amorphous SiO2 bearing 4.1 OH groups per square nanometer, surface O atom (bonded to Si, and to Si of the adsorbate; 0.4 Å below the adsorbate-free surface's top heavy atom) beside the adsorbed product of the step O-H* + SiMe3(NC4H8) → O-SiMe2(NC4H8)* + CH4, adsorbed at an areal density of 0.69/nm² by PBEsol ΔSCF on r²SCAN+rVV10 geometries (remark: its lab check passed, but had no case like this; one small patch, and a learned potential made the glass; the surface is metastable, as it has a lower form; the product may have lower forms) → oxygen 1s ionisation energy referred to the adsorbate-free surface's vacuum level after calibration against a single measured line 537.81 eV, O 1s binding energy shift relative to the substrate peak -0.35 eV
hydroxylated α-Al2O3(0001) (15.3 bridging OH/nm²), surface O atom (bonded to H and 2 Al, and to Mo of the adsorbate; donating 2 H bonds to O; level with the adsorbate-free surface's top heavy atom; one of 2 alike) beside the adsorbed product of the step O-H* + MoOCl4 → O-MoOCl3* + HCl, adsorbed at an areal density of 0.73/nm² by r²SCAN ΔSCF on r²SCAN+rVV10 geometries (remark: its lab check passed, but had no case like this; the product may have lower forms) → oxygen 1s ionisation energy referred to the adsorbate-free surface's vacuum level after calibration against a single measured line 535.95 eV, O 1s binding energy shift relative to the substrate peak 1.71 eV, O 1s BE shift from the substrate line (initial-state part only) 1.47 eV, relaxation contribution to the O 1s chemical shift with respect to the substrate peak 0.24 eV
a-HfO2/a-SiO2 capacitor with TiN(001) top and bottom electrodes and an extra 1.7 O atoms per nm², O atom (bonded to 1 Ti at 2.06 Å, 2 Hf at 2.14 to 2.21 Å and 1 La at 2.48 Å; bonded to the added La; 2.1 Å into the amorphous HfO2 from the electrode's outer plane) at La on Hf's site (2.9 Å into the amorphous HfO2 from the electrode's outer plane) in a stack by LAK ΔSCF on r²SCAN geometries (remark: atoms' shifts narrowly missed their lab check; one small model of the interface; includes a wider rearrangement of the stack; the oxide's binding energies are probably too high) → O 1s binding energy relative to the Fermi level, calibrated to one measured line 530.73 eV
p(2×1)-O/Mo(110) (0.5 ML, threefold hollow), O atom (bonded to 3 Mo of the surface) of reacted N2O (split into N2 (on Mo) and O (on Mo)), adsorbed at an areal density of 0.89/nm² by RPBE ΔSCF on r²SCAN+rVV10 geometries (remark: other products may be lower) → O 1s binding energy (referenced to the Fermi level, calibrated to one measured line) 530.13 eV
hydroxylated m-HfO2(-111) slab with 2.3 singly coordinated and 2.3 bridge-bonded OH groups per nm² of surface, O atom (bonded to C, and to Hf of the surface) of intact adsorbed EtCOOH, adsorbed at an areal density of 0.76/nm² by PBEsol ΔSCF on r²SCAN+rVV10 geometries (remark: its lab check passed, but had no case like this; at best metastable, as a reacted form is lower) → oxygen 1s ionisation energy referred to the adsorbate-free surface's vacuum level after calibration against a single measured line 537.47 eV, O 1s binding energy shift relative to the substrate peak 2.12 eV
Ir(111)-(2×2) with 0.25 ML of O in fcc sites, surface O atom (bonded to 3 Ir, and to Al of the adsorbate; 0.1 Å above the adsorbate-free surface's top heavy atom) beside intact adsorbed AlMe2(OiPr), adsorbed at an areal density of 0.98/nm² by PBEsol ΔSCF on r²SCAN+rVV10 geometries (remark: its lab check passed, but had no case like this; at best metastable, as a reacted form is lower) → O 1s binding energy (referenced to the Fermi level, calibrated to one measured line) 530.79 eV
Ru(0001), with a quarter layer of O in hcp hollows (2×2), O atom (bonded to C, and to 2 Ru of the surface) of intact adsorbed butanal, coverage 0.99 per nm² by RPBE ΔSCF on r²SCAN+rVV10 geometries (remark: its lab check passed, but had no case like this) → O 1s binding energy (referenced to the Fermi level, calibrated to one measured line) 530.63 eV
clean amorphous InGaZnO4 surface, surface O atom (bonded to H and 2 Ga; 0.4 Å below the adsorbate-free surface's top heavy atom) beside reacted EtSH (split into C2H5S (on Zn) and H (on O)), adsorbed at an areal density of 0.86/nm² by PBEsol ΔSCF on r²SCAN+rVV10 geometries (remark: its lab check passed, but had no case like this; one small patch, and a learned potential made the glass; other products may be lower) → oxygen 1s ionisation energy referred to the adsorbate-free surface's vacuum level after calibration against a single measured line 539.05 eV, O 1s binding energy shift relative to the substrate peak 2.97 eV
amorphous HfO2 MIM capacitor with Ru(0001) electrodes, O atom (bonded to 2 Hf at 1.96 to 2.03 Å with an angle of 112°; 4.9 Å into the amorphous HfO2 from the electrode's outer plane) in a stack by r²SCAN ΔSCF (remark: atoms' shifts narrowly missed their lab check; one small model of the interface; the stack has a lower, rebuilt form; the oxide's binding energies are probably too high) → O 1s binding energy relative to the Fermi level, calibrated to one measured line 529.40 eV
bare CoSi2(111), ending in a Si-Co-Si trilayer, O atom (bonded to H and C; donating an H bond to O) of intact adsorbed hexafluoroacetylacetone (enol), coverage 0.91 per nm² by PBEsol ΔSCF on r²SCAN+rVV10 geometries (remark: its lab check passed, but had no case like this) → O 1s binding energy (referenced to the Fermi level, calibrated to one measured line) 532.20 eV
bare Rh(111), O atom (bonded to H and C) of intact adsorbed EtCOOH, coverage 1.01 per nm² by PBEsol ΔSCF on r²SCAN+rVV10 geometries (remark: its lab check passed, but had no case like this) → O 1s binding energy (referenced to the Fermi level, calibrated to one measured line) 533.01 eV
bare, unpassivated (100) MgO, O atom (bonded to C, and to Mg of the surface; O-C 1.24 Å, O-surface Mg 2.10 Å) of intact adsorbed W(CO)6, adsorbed at an areal density of 0.71/nm² by HSE06 ΔSCF on r²SCAN+rVV10 geometries (remark: its lab check passed, but had no case like this) → oxygen 1s ionisation energy referred to the adsorbate-free surface's vacuum level after calibration against a single measured line 535.74 eV, O 1s binding energy shift relative to the substrate peak 2.04 eV
ZnO(0001) (wurtzite, hydroxylated, 5.6 bridging OH/nm²), surface O atom (bonded to H and Zn, and to W of the adsorbate; 0.8 Å above the adsorbate-free surface's top heavy atom) beside the adsorbed product of the step O-H* + WF6 → O-WF5* + HF, adsorbed at an areal density of 0.92/nm² by PBEsol ΔSCF on r²SCAN+rVV10 geometries (remark: its lab check passed, but had no case like this; the slab has an unscreened polarization field; the slab's own field lowers the top's lines by roughly 0.2 eV against the substrate's; the product may have lower forms; less sure, as electrons probably drifted into a level that the hole pulls down) → oxygen 1s ionisation energy referred to the adsorbate-free surface's vacuum level after calibration against a single measured line 534.71 eV, O 1s binding energy shift relative to the substrate peak 1.18 eV
hydroxylated monoclinic ZrO2 (001) facet with 7.5 μ-OH groups per nm², surface O atom (bonded to H and 2 Zr, and to Hf of the adsorbate; 0.1 Å above the adsorbate-free surface's top heavy atom) beside the adsorbed product of the step O-H* + HfCl4 → O-HfCl3* + HCl, adsorbed at an areal density of 0.93/nm² by HSE06 ΔSCF on r²SCAN+rVV10 geometries (remark: its lab check passed, but had no case like this; the product may have lower forms) → oxygen 1s ionisation energy referred to the adsorbate-free surface's vacuum level after calibration against a single measured line 537.30 eV, O 1s binding energy shift relative to the substrate peak 2.25 eV
bare β-Si3N4(0001), O atom (in OH; bonded to H, and to Si of the surface; donating an H bond to N) of reacted acetic acid (split into C2H3O (on N and Si) and OH (on Si)), coverage 0.67 per nm² by PBEsol ΔSCF on r²SCAN+rVV10 geometries (remark: its lab check passed, but had no case like this; the surface is metastable, as it has a lower form; other products may be lower) → oxygen 1s ionisation energy referred to the adsorbate-free surface's vacuum level after calibration against a single measured line 537.38 eV
bare, unpassivated (110) RuAl, O atom (bonded to C) of intact adsorbed Co(CO)3(NO), adsorbed at an areal density of 1.00/nm² by r²SCAN ΔSCF on r²SCAN+rVV10 geometries (remark: its lab check passed, but had no case like this; at best metastable, as a reacted form is lower; a charge-transfer final state, so the main line may lie higher) → O 1s binding energy (referenced to the Fermi level, calibrated to one measured line) 532.45 eV